| crystal | symmetry | system | functional | result |
|---|---|---|---|---|
| Ca2Mg4SbBi3 | P3m1 | - | GGA-PBEsol | theoretical band-gap energy 0.64 eV |
| Li$_6$CTe | P-6m2 | - | PBE+rVV10L | electronic density of states near the Fermi level (within about 0.2 eV) 0.106 states/eV per atom |
| In$_2$GaPSb$_2$ | P3m1 | - | PET-MAD-S 1.6 (machine-learned potential) | minimum optical phonon frequency ω$_{min}$ at the Γ point (imaginary modes negative) 38.91 cm-1 |
| Mg$_5$Zn$_3$O$_8$ | R3m | -2.25% (0001) biaxial strain | PBE+D3 | theoretical lowest direct band-gap energy E$_{dir}$ 2.678 eV |